| Crystal | Case | Functional | Remark | Result |
|---|---|---|---|---|
| monoclinic HfO2(010) between Mo(110) electrodes with 5.6 more O per nm² | Hf atom (bonded to 6 O at 2.05 to 2.26 Å and 1 N at 2.09 Å; bonded to the added N; 3.2 Å into the monoclinic HfO2(010) from the electrode's outer plane) at N on O's site (1.7 Å into the monoclinic HfO2(010) from the electrode's outer plane) in a stack | PBEsol ΔSCF on r²SCAN geometries | atoms' shifts narrowly missed their lab check; one small model of the interface; the oxide's binding energies are probably too high | ΔBE (Hf 4f, Fermi-referenced solid minus vacuum-referenced HfF4 gas) -9.12 eV |
| orthorhombic-phase Hf0.5Zr0.5O2 with TiN(111) top and bottom electrodes | Hf atom (bonded to 4 O at 2.00 to 2.17 Å, 1 H at 2.24 Å and 1 Ti at 2.96 Å; bonded to the added H; 2.8 Å into the orthorhombic Hf0.5Zr0.5O2 from the electrode's outer plane that the polarization points away from) at interstitial H (1.8 Å into the orthorhombic Hf0.5Zr0.5O2 from the electrode's outer plane that the polarization points away from) in a stack | LAK ΔSCF on r²SCAN geometries | atoms' shifts narrowly missed their lab check; one small model of the interface; the stack's own moments are left out; a final state screened by an electron from the metal, up to 1 eV under the poorly screened one; the oxide's binding energies are probably too high | ΔBE (Hf 4f, Fermi-referenced solid minus vacuum-referenced HfF4 gas) -8.84 eV |
| m-HfO2(010) sandwiched by Pt(111) electrodes | Hf atom (bonded to 7 O at 2.03 to 2.57 Å; bonded to the added O; 2.9 Å into the monoclinic HfO2(010) from the electrode's outer plane) at interstitial O (1.9 Å into the monoclinic HfO2(010) from the electrode's outer plane) in a stack | r²SCAN ΔSCF | atoms' shifts narrowly missed their lab check; one small model of the interface; the oxide's binding energies are probably too high | ΔBE (Hf 4f, Fermi-referenced solid minus vacuum-referenced HfF4 gas) -9.38 eV |
| amorphous Al2O3 on bixbyite In2O3(001) | added Hf atom (bonded to 6 O at 2.04 to 2.22 Å; 3.7 Å into the bixbyite In2O3 from the interface) at Hf on In's site with added H (charge +2; 3.6 Å into the bixbyite In2O3 from the interface) in a stack | HSE06 ΔSCF | atoms' shifts narrowly missed their lab check; one small model of the interface | difference of the Hf 4f binding energy from that of gaseous HfF4 (the solid's counted from the valence band maximum of bixbyite In2O3, and the gas's from the vacuum level) -10.88 eV |
| monoclinic HfO2(001) slab contacted on both sides by TiN(111) | Hf atom (bonded to 4 O at 2.02 to 2.22 Å and 1 Ti at 3.09 Å; 1.8 Å from the defect's centre; 2.5 Å into the monoclinic HfO2(001) from the electrode's outer plane) at an O vacancy (0.9 Å outside the electrode's outer plane) in a stack | PBEsol ΔSCF on r²SCAN geometries | atoms' shifts narrowly missed their lab check; one small model of the interface; the oxide's binding energies are probably too high | ΔBE (Hf 4f, Fermi-referenced solid minus vacuum-referenced HfF4 gas) -9.22 eV |